[r2SCAN] amorphous 4:1:1 indium-gallium-zinc oxide, In atom (bonded to 5 O; 3.96 Å from the defect) at interstitial H (charge -1; as a hydroxyl; nearest metals In at 2.5 Å, In at 2.7 Å, In at 2.8 Å, In at 3.2 Å and In at 3.3 Å) (remark: not checked against measurements; a learned potential made the glass; metals trap two of the electrons, and in HSE06 such forms are almost never as stable as charge +1; includes a lasting rearrangement of the glass; without the cell's charged background, about 0.2 eV higher per unit of positive charge; with the core hole its sign may differ): initial-state In 1s core-level binding energy shift relative to the In average in the defect-free film = -0.07 eV, defect-induced initial-state shift in the In 1s binding energy of the same atom = 0.05 eV
[r2SCAN molecular dynamics] bare Rh(111), recoil ejection of Rh from the surface, kick along the outward normal to the Rh atom, which has 9 Rh-Rh bonds to the surface and is outermost, 0.75 nm² cell at 0 K (remark: not checked against measurements): outward kinetic energy of escaped rhodium (estimated, 7.48 eV recoil) = 0.32 eV, outward kinetic energy of escaped rhodium (estimated, 9.935 eV recoil) = 2.81 eV
[HSE06 on r2SCAN geometries] amorphous 2:1:1 indium-gallium-zinc oxide, O atom (bonded to 2 In, 1 Ga and 1 Zn; 2.78 Å from the defect) at an O vacancy with one H 2.3 Å away (charge -1; as H on metal; the missing O was bonded to 1 In and 2 Ga; the metals nearest to the vacant site are Ga at 1.7 Å, In at 1.7 Å, Ga at 2.2 Å, Zn at 3.2 Å and In at 3.2 Å) (remark: such values missed their lab check; a learned potential made the glass; it may ionize in a larger cell; metals trap two of the electrons, and in HSE06 such forms are almost never as stable as charge +1): ¹⁷O quadrupole coupling C_Q (eQV_zz/h) = -2.45 MHz
[PBE0-D3(BJ) on r2SCAN+rVV10 geometries] amorphous ZrSiO4 network, reaction Zr-O + NH3 → Zr-NH2 + H-O of one molecule with one Zr-O bond, one typical reaction site, bond length 2.19 Å, first shell of the attacked Zr: 7 O, of the leaving O: 1 Si and 2 Zr at 102° and 105° to the bond (remark: the same calculation in r2SCAN+rVV10 missed its lab check on reaction energies; a learned potential made the glass; other bonds change too; the search is unsure in glasses with a metal; includes a lasting rearrangement of the glass): reaction energy ΔE referenced to the isolated molecule and the bare glass, negative if favorable = 0.53 eV
[r2SCAN] amorphous 2:1:2 indium-gallium-zinc oxide, O atom (bonded to 2 In and 1 Ga; 2.85 Å from the defect) at interstitial H (charge -1; as a hydroxyl; nearest metals Zn at 2.6 Å, In at 2.6 Å, In at 2.9 Å, In at 2.9 Å and In at 3.0 Å) (remark: such values missed their lab check; a learned potential made the glass; it may ionize in a larger cell; metals trap two of the electrons, and in HSE06 such forms are almost never as stable as charge +1): ¹⁷O quadrupole coupling C_Q (eQV_zz/h) = 4.59 MHz, quadrupolar asymmetry parameter ηQ = 0.46
[r2SCAN ΔSCF on r2SCAN+rVV10 geometries] bare Cu(100), F atom (in FN; bonded to N) of reacted NF3 (split into FN (on Cu) and 2 × F (on Cu)), coverage 0.99 per nm² (remark: not checked against measurements; other products may be lower): BE(F 1s) + Φ(adsorbate-free surface) − BE(F 1s, F bonded to N in NF3 gas) = -6.59 eV, F 1s BE shift, initial-state part (adsorbate-free surface WF added, reference: F bonded to N in gas-phase NF3) = -2.43 eV, electronic relaxation part of the work-function-corrected fluorine 1s XPS shift vs. F attached to N in NF3 vapour (Φ of the adsorbate-free surface added) = -4.16 eV
[ωB97M-V//r2SCAN+rVV10] β-phase ZrF4(100), ligand transfer F* + Al(CH3)3 → CH3* + AlF(CH3)2, which hands CH3 to a top Zr atom (originally bonded to 6 F), surface area of 1.54 nm² per cell (remark: not checked against measurements): energy of the lowest-energy bound state located relative to the separated reactants = -1.84 eV, reaction energy from the deepest bound state found to the separated products = 2.08 eV
[CCSD(T)//ωB97X-D3(BJ)] gas-phase dissociation Ru(dmae) → Ru + dmae, dmae: 2-dimethylaminoethoxo (remark: not checked against measurements; a ground state's spin is unsure; spin-contaminated; an atom's spin-orbit lowering may be too small): BDE at 0 K = 3.43 eV
[HSE06 on r2SCAN geometries] amorphous In-Ga mixed oxide with a molar In-to-Ga ratio of 3:1, O atom (bonded to 3 In and 1 Ga; 2.74 Å from the defect) at interstitial H (charge -1; as a hydroxyl; nearest metals Ga at 2.3 Å, Ga at 2.4 Å, In at 2.8 Å, In at 3.0 Å and In at 3.1 Å) (remark: such values missed their lab check; a learned potential made the glass; it may ionize in a larger cell; metals trap two of the electrons, and in HSE06 such forms are almost never as stable as charge +1): ¹⁷O quadrupole coupling C_Q (eQV_zz/h) = 3.59 MHz
[PBEsol] As substituting for Si at the coincidence interface of Si-terminated CoSi2(111) with bcc Ta(110), one solute atom per 1.22 nm², matched at 5:8 surface cells, rotated by 24.7°, Ta strained by 0.5% and -1.5% (remark: not checked against measurements; an idealized interface, with no sites tried inside the Ta): E_seg at the most stable segregation site, relative to a substitutional site in bulk CoSi2 (negative if bound) = -0.33 eV
[harmonic transition-state theory on rev-vdW-DF2] chlorine loss from adsorbed SiCl3CH3 (SiCl3CH3* → SiCl2CH3* + Cl*) on the Mo/Si-terminated (110) slab of tetragonal MoSi2 (remark: this method missed its lab check on barriers; the saddle has no imaginary mode on a rigid slab): log10 of the rate constant of the forward reaction in s⁻¹ at 200 °C = 8.1, log10 of the rate constant of the forward reaction in s⁻¹ at 300 °C = 8.8, log10 of the rate constant of the forward reaction in s⁻¹ at 400 °C = 9.4, log10 kb (s⁻¹ per site, unit coverages) at 300 °C = 5.4, log10 of the reaction probability per gas-surface collision at 300 °C = 0.0
[r2SCAN-D4//ωB97X-D3(BJ)] gas-phase dissociative ionization e⁻ + Nb(tBu)Cl4 → Nb(tBu)Cl3⁺ + Cl + 2 e⁻ (remark: not checked against measurements): 0 K thermochemical threshold energy = 9.98 eV
[collision-limit rate theory on ωB97M-V//ωB97X-D3(BJ)] the gas-phase ligand exchange NbH3Cl2 + AlH3 → NbH4Cl + AlH2Cl (remark: not checked against measurements; no saddle was found, and the real rate may be far lower; the pair may be trapped as a complex): log10 of an upper bound on the high-pressure-limit rate coefficient in cm³ molecule⁻¹ s⁻¹ at 100 °C = -14.5, log10 of an upper bound on the high-pressure-limit rate coefficient in cm³ molecule⁻¹ s⁻¹ at 200 °C = -13.1, log10 of an upper bound on the high-pressure-limit rate coefficient in cm³ molecule⁻¹ s⁻¹ at 300 °C = -12.2, log10 of an upper bound on the high-pressure-limit rate coefficient in cm³ molecule⁻¹ s⁻¹ at 400 °C = -11.5
[r2SCAN] GaSb (F-43m), (001)[110] shear loading, all other σij = 0: τ_true at shear strain γ = 1.4% = 0.61 GPa, τ_true at shear strain γ = 3.5% = 1.51 GPa, τ_true at shear strain γ = 7% = 2.98 GPa, τ_true at shear strain γ = 10.5% = 4.28 GPa, τ_true at shear strain γ = 14% = 5.37 GPa, τ_true at shear strain γ = 17.5% = 6.34 GPa
[r2SCAN] B on Ti's site in amorphous Ru50Ti50, mean over sites (remark: a learned potential made the glass): B Bader charge = -0.58 e, atomic volume of B from Bader analysis = 10.5 Å^3, m_B = 0 μB, first-neighbour distance of the B atom = 2.23 Å
[rev-vdW-DF2] atomic P on the Ti(0001) surface, 1.9 P atoms/nm², most stable site (remark: magnetic, but relaxed without spin): maximum relaxation distance of any host atom = 0.34 Å, host-lattice strain energy = 0.37 eV
[r2SCAN+rVV10] a-SiBCN containing 8 at.% H (Si28B24N54C8H10 cell), reaction B-N + HBr → B-Br + H-N of one molecule with one B-N bond, attack on the B of one BN3 unit, at a 1.47 Å bond selected for a low-lying product, leaving N shared by 3 B at 96° and 118° to that bond (remark: the glass is a bond-switching model; this glass's gap and easiest reactions may be those of defects; the attacked bond doesn't fully break): ZPE correction to the TS energy (relative to the gas-phase molecule and the empty glass) = -0.05 eV, zero-point energy correction to the reaction energy (relative to the free gas and the empty glass) = 0.18 eV
[CCSD(T)//ωB97X-D3(BJ)] the gas-phase ion-pair formation e⁻ + SiCl3(NEt2) → SiCl2(NEt2)⁺ + Cl⁻ + e⁻ (remark: not checked against measurements): 0 K thermochemical threshold energy = 7.70 eV
[RPBE] diffusion of the interstitial B along the (011) twin boundary in MnP-type NiSi (remark: not checked against measurements): diffusion barrier along [100] = 0.92 eV, diffusion barrier along [01-1] = 0.52 eV, excess migration barrier over bulk for the easiest direction = -0.26 eV, migration barrier in the easiest direction minus the bulk's, plus the segregation energy = -0.72 eV
[optB88-vdW//rev-vdW-DF2] atomic Cl adsorbed on Si-terminated CoSi2(111) precovered with 1.3 iPr-amd per nm², 1.49 nm² cell, iPr-amd: N,N'-diisopropylacetamidinate (remark: the same calculation in rev-vdW-DF2 missed its lab check on clean surfaces): Ead (negative = bound) = -3.41 eV
[r2SCAN+rVV10//rev-vdW-DF2] elementary step SiBrI2* + * → SiI2* + Br* on Mo5Si3(110) with Si termination (remark: not checked against measurements): reaction energy for separately adsorbed reactants and products = -1.01 eV
[HSE06] polar orthorhombic (Pca21) HfO2 with Y on 6.25% of the cation sites and V on 6.25% of the cation sites, cell and ions relaxed to zero stress, single Hf28Y2V2O64 SQS cell, single-domain state, 1 along the long axis, 3 along P measured from the fluorite phase (remark: not checked against measurements): d31 = -12.1 pm/V, d32 = -2.5 pm/V, d15 = -12.2 pm/V, d24 = 9.5 pm/V
[HSE06] zinc-blende CdS, Cd-site Pb (remark: spin-orbit coupling matters here, and is left out): charge-state transition level (2+/+) referenced to the VBM = 0.51 eV, charge-state transition level (2+/+) under the CBM = 1.59 eV, charge-state transition level (+/0) referenced to the VBM = 0.89 eV, charge-state transition level (+/0) under the CBM = 1.22 eV
[DD-PBE0 on HSE06 geometries] GaN, complex formed by Ga-site Li and Ga-site Fe, charge -2, spin 5/2, about Cs symmetry, nucleus: Ga with 4 N at 1.93 to 1.96 Å, 3.21 Å from the atom with the most spin, mean of 2 alike: nuclear quadrupole coupling constant (NQCC) of gallium-69 = -5.85 MHz, N↑ − N↓ in the atom's Voronoi cell = 0.010 electrons
[r2SCAN] NbN (Fm-3m), pulled along [111] under a steady isostatic pressure of 4 GPa, otherwise free to deform, stress and strain zeroed after pressurization (remark: in r2SCAN the structure is unstable, or nearly so, even before it's strained): lateral strain ε_lat normal to the plane containing the load axis and [1-10] at 1% longitudinal tensile strain = -0.4 %, lateral strain ε_lat normal to the plane containing the load axis and [1-10] at 2.5% longitudinal tensile strain = -1.0 %, lateral strain ε_lat normal to the plane containing the load axis and [1-10] at 5% longitudinal tensile strain = -1.9 %, lateral strain ε_lat normal to the plane containing the load axis and [1-10] at 7.5% longitudinal tensile strain = -2.8 %, lateral strain ε_lat normal to the plane containing the load axis and [1-10] at 10% longitudinal tensile strain = -3.7 %, lateral strain ε_lat normal to the plane containing the load axis and [1-10] at 12.5% longitudinal tensile strain = -4.7 %
[r2SCAN+rVV10//rev-vdW-DF2] Al(C2H5)2(CH3O)* → Al(C2H5)2* + CH3O* on D0₂₃ ZrAl3(110) (Al-terminated) (remark: the same calculation in rev-vdW-DF2 missed its lab check; a reactant or product has no intact minimum): activation energy (Ea) relative to the adsorbed reactant state = 0.57 eV, transition-state energy relative to the gas-phase reactant = -1.71 eV
[DD-PBE0 on HSE06 geometries] monoclinic Ga2O3, O-site S, charge +3, spin 1/2, on the O site with 3 Ga at a mean 1.91 Å, about C1 symmetry, nucleus: S with 1 O at 1.58 Å and 2 Ga at 2.36 to 2.51 Å, part of the defect and with the most spin (remark: this charge is never the stable one): ³³S quadrupolar coupling constant CQ = 43.6 MHz, N↑ − N↓ in the atom's Voronoi cell = 0.597 electrons
[harmonic transition-state theory on RPBE//rev-vdW-DF2] Mo(CH2CHCH2)4(a) → Mo(CH2CHCH2)3(a) + CH2CHCH2(a) on Mo(110) precovered with 9.1 × 10¹⁴ NH/cm², in-plane cell area 1.75 nm² (remark: the layer has a lower arrangement that the search missed; any barrier to entering the layer is left out; may be too fast, as any rise to the separated fragments isn't counted): log₁₀ of the reaction probability per gas-surface collision at 300 °C, without blocking by the layer = -19.5
[LDA on r2SCAN+rVV10 geometries] Pca2_1 HfO2 (100) slab in vacuum (6 cation layers), polar axis [001], F-substituted surfaces, 2 O per 25 Å² on each face exchanged for 2 F apiece (remark: not checked against measurements; the bare film is only metastable): E(products) − E(reactants) per O replaced by 2 F when the clean slab reacts with HF and liberates H2O = -2.410 eV
[r2SCAN] Cu3Pt (Pm-3m), cleavage along the (100) plane, L1₂ structure, cleaved between planes 1.84 Å apart, mixed Cu–Pt termination on one face and pure Cu on the other (remark: not checked against measurements): ideal work of separation to form two surfaces relaxed with (1×1) periodicity = 3.80 J m-2, unrelaxed work of separation (both surfaces combined) = 3.83 J m-2, σ_max of the rigid traction–separation curve = 26.0 GPa, crack opening at the maximum of the traction–separation curve = 0.6 Å, unrelaxed work of separation per bond broken = 0.41 eV
[r2SCAN] interfacial Sn in the Ir(111)/SiO2(0001) coincidence interface (crystalline SiO2, α-quartz structure, O-terminated), Ir-site substitutional solute 0.7 Å off the interface plane, 1 solute per 0.83 nm², 13:4 surface-cell ratio, 13.9° in-plane rotation, SiO2 under -0.4% and -0.4% strain (remark: not checked against measurements; an idealized interface, with no sites tried inside the SiO2; the partner has distorted): solute segregation energy, referenced to a substitutional site in bulk Ir (negative values favour segregation) = -2.14 eV
[optB88-vdW on rev-vdW-DF2 geometries] bare AlN(10-10), ordered monolayer of the amine C12H27N (R-NH2 → RNH2*, R = dodecyl), 2.59 molecules per nm², 2 per cell (remark: this kind of calculation missed its lab check; such changes were mostly too negative; protons moved, so the layer isn't quite the equation's product): work function shift relative to the uncoated surface, from the vacuum potential step in the absence of band bending = -0.94 eV